DFT results

Within DFT-PBEsol, Re2Co3Zn [P-3m1] (remark: doubtful: this method may have relaxed the cell to another structure than the given one) is found to have a volume per atom of 12 A^3/atom. Fe5Pt4Ni [P4/mmm] (-1.5% [001] uniaxial strain) was studied in DFT-r2SCAN, where its volume per atom equals 13 A^3/atom. ordered Cd0.75Hg0.25Te [Pmm2] was studied in DFT-r2SCAN, where its volume per atom equals 35 A^3/atom. LiOsSb2O6 [R3] was studied in SevenNet-0 (machine-learned potential), where its volume per atom equals 13 A^3/atom. ordered Hf0.75Zr0.25S1.25Te0.75 [P3m1] was studied in optB88-vdW, where its volume per atom equals 26 A^3/atom. MgZrS2 [P6_3/mmc] was studied in DFT (LDA), where its volume per atom equals 17 A^3/atom. Within DFT-PBEsol, SrCuO6I [P-31c] (under biaxial strain of -1% in the (0001) plane) is found to have a volume per atom of 13 A^3/atom. Within rev-vdW-DF2, WSn3S2Se6 [P3m1] is found to have a volume per atom of 24 A^3/atom.